{"compound": "ordered Mg₀.₂₅Zn₀.₇₅S", "space_group": "P-43m, #215", "method": "DFT-r2SCAN", "mean longitudinal polar phonon [meV]": 44}
{"compound": "CdBeSe2", "space_group": "Cm", "method": "DFT-r2SCAN", "mean longitudinal polar phonon [meV]": 33}
{"compound": "BaLaAgTeSe₂", "space_group": "Cmcm, #63", "method": "r2SCAN+rVV10 and r2SCAN", "mean longitudinal polar phonon [meV]": 18}
{"compound": "Ca₂Bi₂Se₅", "space_group": "P-3m1, #164", "method": "r2SCAN+rVV10 and r2SCAN", "mean longitudinal polar phonon [meV]": 20}